First-principles data

AlLu in Pm3̄m, no. 221, ε = +1.6% along [001], all other strain components zero by HSE06 => calculated band-gap energy 0.00 eV
BaMgSbH in P3m1 by PBEsol => calculated band-gap energy 1.40 eV
ZrKCs₂OH₅ in I4mm, no. 107, +0.5% [100] uniaxial strain by HSE06 => calculated band-gap energy 3.09 eV
In₃Zn₃AsP₂Te₃ in Cm, no. 8 by BLYP+D3 => calculated band-gap energy 0.37 eV
SiSeS in I2₁2₁2₁, no. 24 by RS-DDH => calculated band-gap energy 3.76 eV
VTaMgO₂F₈ in Cm, no. 8 by vdW-DF => calculated band-gap energy 2.11 eV
ZnCd₅SSe₅ in R3, no. 146 by MGGAC => calculated band-gap energy 2.01 eV
SnCa₃Sr₃S₈ in R3̄m, no. 166 by DD-r2SCANH+SOC => calculated band-gap energy 2.78 eV
AuCa₂P in R3m, no. 160, cell parameters taken from Ba₂AuP by HSE06 => calculated band-gap energy 1.63 eV
ordered ScAuSn₀.₂₅Ge₀.₇₅ in P4̄3m, no. 215 by HSE06 => calculated band-gap energy 0.47 eV
CuSrSi in I4₁md, no. 109 by HSE06 => calculated band-gap energy 0.00 eV
Mg3ZnSe4 in Cmmm by LDA (VWN) => calculated band-gap energy 0.24 eV
Cs2Na2Mg4SbAs3 in I4mm by HSE06 => calculated band-gap energy 1.48 eV
HgPb₅Te₆ in C2/m, no. 12 by HSE06 (remark: doubtful: so small a gap may close between the k-points) => calculated band-gap energy 0.08 eV
ordered In₀.₂₅Al₀.₇₅N in R3m, no. 160, ε_biax = +2.4% in the (0001) plane by PBEsol => calculated band-gap energy 1.35 eV
AlB₅N₆ in P3m1, no. 156, at 2.5 gigapascals by HSE06 => calculated band-gap energy 4.84 eV
Nb2Zr2C3 in R3m by HSE06 => calculated band-gap energy 0.00 eV
SnInMg₆ in P6̄m2, no. 187 by HSE06 => calculated band-gap energy 0.00 eV
GaZrSc₂C in P4/mmm, no. 123 by LDA => calculated band-gap energy 0.00 eV
ScKO₂ in P6₃/mmc, no. 194 by r2SCAN => calculated band-gap energy 4.30 eV
ordered PrMn₂Si₁.₅Ge₀.₅ in Amm2, no. 38 by MS1 => calculated band-gap energy 0.00 eV
Pt₂KP₂ in I4/mmm, no. 139 by PBEsol => calculated band-gap energy 0.00 eV
La2NiP2 in I4/mmm by HSE12 => calculated band-gap energy 0.00 eV
YSc2AlN4 in Cmmm, +3.6% biaxial strain in the (010) plane, other dimensions held by rSCAN => calculated band-gap energy 0.72 eV